the aqueous cleavage of the Si-Cl bond of Si(SiH3)3-Cl (a cluster model of silicon after a halogen's etch) by acid hydrolysis with H3O⁺, 3 further explicit waters, etchant at 1 mol/L, associative path
functional: B3LYP-D4/C-PCM
remark: this method missed its lab check; probably too high, as the hydronium must stay beside the bond
Gibbs free energy at 25 °C of the upper point relative to the lower point (points taken from the ωB97M-V barrier): 89.4 kJ mol⁻¹

1,3-cyclohexadiene adsorbed on Ru(10-11), 0.93 nm² cell, chd: 1,3-cyclohexadiene
functional: rev-vdW-DF2
remark: not checked against measurements
adsorption energy per adsorbate averaged over the adlayer, 2.2 per square nanometre, negative if bound: -2.46 eV
adsorption energy per adsorbate averaged over the adlayer, 3.2 per square nanometre, negative if bound: -2.18 eV

shorted parallel-plate capacitor made of (0001)-oriented WZ AlN and (111)-oriented, titanium-terminated TiN electrodes, 8-cation-layer monodomain film, abrupt interfaces, NaCl-type TiN strained to match
functional: PBEsol in Quantum ESPRESSO on r²SCAN+rVV10 geometries
remark: not checked against measurements; sensitive to spin
electric field across the film thickness (negative when opposing the polarisation): 1.6 MV/cm

*Si₂H₆ → *SiH₃SiH₂ + *H on TaSi₂(10-12) (Si-terminated)
functional: harmonic transition-state theory on rev-vdW-DF2
remark: this method missed its lab check on barriers; an adsorbate has partly split; it probably has a faster way to split; the saddle is mainly another motion than the bond's breaking; further bonds break past the saddle
lg(k_fwd/s⁻¹) at 200 °C: 12.3
lg(k_fwd/s⁻¹) at 300 °C: 12.5
lg(k_fwd/s⁻¹) at 400 °C: 12.7

the reaction Rh(Cp)* + H* → Rh* + CpH* on Rh(111)
functional: rev-vdW-DF2
remark: this method puts whole depositions too far uphill
ΔEr (each adsorbed species calculated separately): 0.70 eV

an intermediate of the gas-phase ligand exchange Rh(C2H4)2(acac) + AlH3 → RhH(C2H4)2 + AlH2(acac), singlet, with both the old and the new bonds; acac: acetylacetonate
functional: ωB97X-D3(BJ)
S_rel (298 K, 1 bar, separated reactants as zero): -134.9 J/(mol K)
r(Rh–Al) for the extra bond linking the two reactants: 2.41 angstrom
Mayer bond order (MBO) of the additional Rh–Al bond linking the reactants: 0.50
r(Rh–H) for the extra bond linking the two reactants: 1.78 angstrom
Mayer bond order (MBO) of the additional Rh–H bond linking the reactants: 0.33
sum of Hirshfeld atomic charges Σq over the fragment from reactant 1: -0.04 e

zinc-blende GeSi (space group F-43m), Hf on Ge's site, ordered model, neutral, Hf relaxed off the site, 1e20 defects/cm³
functional: r²SCAN + T-matrix and Boltzmann transport
remark: this method missed its lab check; the real, disordered material conducts heat much less well
relative lowering of the 300 K lattice thermal conductivity: 78 %
additional thermal resistivity at 300 K: 28 m K/kW

the reaction cyclo[CCH2CH2CHCHCH2CH2CH]* + O* → cyclo[CCH2CH2CCHCH2CH2CH]* + OH* on Ir(211)
functional: RPBE//rev-vdW-DF2
remark: not checked against measurements
ΔEr (each adsorbed species calculated separately): 0.02 eV

substitutional Sn on the Te site in freestanding 2H-MoTe₂ monolayer
functional: hybrid DFT (HSE06)
remark: such sites, shapes and spins missed their lab check
μ_spin, net, at charge +1: 1 μB
nearest-neighbour Sn–Mo distance in charge state +1: 2.98 angstrom
Bader charge of Sn for the defect in charge state +1: 0.35 e
nearest-neighbour Sn–Mo distance in charge state 0: 2.96 angstrom
Bader charge of Sn for the defect in charge state 0: 0.27 e
μ_spin, net, at charge -1: 1 μB

beta-Si₃N₄ (space group P6₃/m, no. 176), Ge-for-N substitution (Ge_N), 3-fold Si-coordinated N site, mean distance 1.73 Å, total magnetic moment 0 μB for q = +3 and 1 μB for q = +2, metastable configuration for q = +3
functional: HISS
remark: one charge is never the lowest (negative U); this method missed its lab check
(+3/+2) level relative to the valence band maximum: 0.53 eV
(+3/+2) level's depth below the conduction band minimum: 6.09 eV

SiICH₂CHCH₂(ads) → SiCH₂CHCH₂(ads) + I(ads) on NiSi(111) with mixed Ni/Si termination
functional: rev-vdW-DF2
remark: not checked against measurements; the surface itself rearranges; a pose that displaces a surface atom is lower
ΔEr (each adsorbed species calculated separately): -0.22 eV

V_O in a-In-Zn-O (In:Zn = 1:2), 156-atom supercell, sample 2
functional: HSE06 + transition-state theory with r²SCAN prefactors
remark: a learned potential made the glass; not checked against measurements; corrected for the glass's own relaxation
Ea from an Arrhenius fit of the defect diffusivity over 100–400 °C, charge state +2: 1.14 eV
log10 of the diffusion prefactor in cm²/s (charge +2, 100 to 400 °C): -0.5

In-Ga-O in the amorphous phase (In:Ga at. ratio 1:5), O atom (bonded to 1 In and 2 Ga; 2.30 Å from the defect) at an O vacancy holding two H (charge +2; as one H on metal and a hydroxyl; the missing O was bonded to 3 Ga; nearest metals Ga at 2.0 Å, Ga at 2.2 Å, Ga at 2.6 Å, Ga at 3.2 Å and Ga at 3.4 Å)
functional: DFT (r2SCAN)
remark: not checked against measurements; a learned potential made the glass; without the cell's charged background, about 0.2 eV higher per unit of positive charge; with the core hole its sign may differ
initial-state O 1s core-level binding energy shift relative to the O average in the defect-free film: 0.34 eV
initial-state O 1s core-level shift (CLS) from the same atom's binding energy in the pristine structure: 0.65 eV

isolated neutral Y–Pb diatomic system, lowest electronic state found, relative to the separated-atom limit
functional: scalar-relativistic LDA
remark: not checked against measurements; lacks spin-orbit coupling, which matters here
pair interaction energy at an interatomic distance of 1.1 Å: 185.1 eV
pair interaction energy at an interatomic distance of 1.2 Å: 123.5 eV
pair interaction energy at an interatomic distance of 1.3 Å: 83.46 eV
pair interaction energy at an interatomic distance of 1.4 Å: 56.75 eV
pair interaction energy at an interatomic distance of 1.5 Å: 38.21 eV
pair interaction energy at an interatomic distance of 1.6 Å: 25.43 eV

gaseous LaCl3, name: lanthanum trichloride
functional: B2GP-PLYP-D3(BJ)//ωB97X-D3(BJ)
remark: not checked against measurements
adiabatic ionization potential: 10.11 eV
vertical EA: 1.39 eV
adiabatic EA: 1.47 eV
first VDE of the corresponding monoanion: 1.59 eV

an isolated pair of neutral Ca and Ga atoms, lowest electronic state found, relative to the separate atoms
functional: scalar-relativistic MP2
remark: not checked against measurements
pair interaction energy at an interatomic distance of 1.1 Å: 66.10 eV
pair interaction energy at an interatomic distance of 1.2 Å: 44.60 eV
pair interaction energy at an interatomic distance of 1.3 Å: 30.57 eV
pair interaction energy at an interatomic distance of 1.4 Å: 21.38 eV
pair interaction energy at an interatomic distance of 1.5 Å: 15.28 eV
pair interaction energy at an interatomic distance of 1.6 Å: 11.09 eV

baddeleyite (ZrO₂), Y-for-Zr substitution (Y_Zr), q = -1
functional: DFT (r2SCAN)
remark: such values missed their lab check, which had only other elements
initial-state Zr 3d core-level shift ΔEB with respect to the perfect crystal for the atom at 3.4 Å from the defect centre: -0.26 eV
initial-state Zr 3d core-level binding energy shift relative to the pristine crystal, averaged over 2 atoms at 3.5 Å from the defect center (lower value of 2 inequivalent site types at that distance): -0.25 eV
initial-state Zr 3d core-level binding energy shift relative to the pristine crystal, averaged over 3 atoms at 3.5 Å from the defect center (higher value of 2 inequivalent site types at that distance): -0.17 eV
initial-state Zr 3d core-level shift ΔEB with respect to the perfect crystal for the atom at 3.6 Å from the defect centre: -0.18 eV
initial-state Zr 3d core-level shift ΔEB with respect to the perfect crystal for the atom at 3.9 Å from the defect centre: -0.28 eV
initial-state Zr 3d core-level shift ΔEB with respect to the perfect crystal for the atom at 4.0 Å from the defect centre: -0.28 eV

In-Zn-O in the amorphous phase (In:Zn at. ratio 1:1), In atom (bonded to 6 O; 2.58 Å from the defect) at an O vacancy holding two H (charge +2; as one H on metal and a hydroxyl; the missing O was bonded to 2 In and 1 Zn; nearest metals Zn at 1.9 Å, In at 2.0 Å, In at 2.3 Å, In at 3.2 Å and In at 3.4 Å)
functional: HSE06 on r²SCAN geometries
remark: such values missed their lab check, which had only other elements; a learned potential made the glass
¹¹⁵In nuclear quadrupole coupling constant (C_Q): -136 MHz

V_Si near the fully strained Si₀.₇₅Ge₀.₂₅/Si(001) heterointerface, 0.7 Å into the Si0.75Ge0.25 from interface 1, at a site bonded to 1 Ge + 3 Si, Fermi level at the VBM of Si0.75Ge0.25, against Si
functional: HISS
remark: one site in one model; not checked against measurements
formation energy, charge state +2: 4.44 eV
formation energy, charge state +1: 4.30 eV
formation energy, charge state 0: 4.43 eV
formation energy, charge state -1: 5.05 eV
formation energy, charge state -2: 6.06 eV

noncentrosymmetric orthorhombic Pca2₁ polymorph of Hf₀.₅Zr₀.₅O₂, (111) film, 0% biaxial strain, Hf₁₆Zr₁₆O₆₄ SQS cell, single domain, axis 1 = long axis, axis 3 ∥ P (fluorite reference)
functional: DFT (LDA)
remark: not checked against measurements
out-of-plane d33,f of a substrate-clamped film: -1.77 pm/V

the gas-phase dissociative electron attachment e⁻ + Nb(O)Me2 → NbMe2⁻ + O
functional: PBE0-D3(BJ)//ωB97X-D3(BJ)
remark: not checked against measurements; a ground state's spin is unsure
0 K thermochemical threshold energy: 6.88 eV

bare W(110) surface, reaction [C2H3O2]* + HfCp2Cl2 → Cl* + [C2H3O2]Hf(C5H5)2Cl* (HfCp2Cl2 = dichlorobis(cyclopentadienyl)hafnium) at a full inhibitor layer of acetic acid (bound by AcOH → C2H3O2* + ½ H2; 7.4 per nm²), less one molecule per cell,, lateral cell area 1.48 nm², under 10 Pa of gas
functional: transition-state theory on r²SCAN+rVV10
remark: not checked against measurements; a structure isn't fully relaxed; an upper limit; from a constrained structure, not a true saddle; the true top may be higher; with estimated vibrations
Arrhenius activation energy of the surface reaction starting from the adsorbed state at 250 °C: 2.04 eV
lg(A/s⁻¹) for the forward reaction of the adsorbed reactant, T = 250 °C: 12.0
log10[k(250 °C)/s⁻¹] for the adsorbed precursor state reacting: -7.7
lg of the reactive collision probability at the surface at 250 °C: -22.2

amorphous mixed oxide of indium, gallium and zinc in the atomic proportions 1:3:2, In atom (bonded to 5 O; 3.31 Å from the defect) at interstitial H (charge -1; as a hydroxyl; nearest metals Zn at 2.6 Å, Ga at 2.6 Å, Ga at 2.7 Å, In at 3.3 Å and In at 3.3 Å)
functional: HSE06 on r²SCAN geometries
remark: such values missed their lab check, which had only other elements; a learned potential made the glass; metals trap two of the electrons, and in HSE06 such forms are almost never as stable as charge +1
¹¹⁵In nuclear quadrupole coupling constant (C_Q): 302 MHz

cubic AlAs, N interstitial (Nᵢ)
functional: hybrid DFT (HSE06)
remark: a lower state may be missing; this method missed its lab check on levels
zero-phonon line energy E_ZPL for capture of a hole by the defect with charge -1: 1.21 eV
relaxation energy for hole capture in charge state -1: 0.55 eV
⟨ħω⟩ (h⁺ capture, initial q = -1): 39 meV
lower bound on the HR factor for hole capture at charge -1: 14.0
classical energy barrier for hole capture by multiphonon emission at charge -1: 0.19 eV
Eem (radiative h⁺ capture, initial charge -1): 0.65 eV